Calculated properties

gaseous ZnMe(NiPr2) (name: (diisopropylamido)(methyl)zinc) was studied in ωB97X-D3(BJ), where its zero-point energy equals 6.280 eV.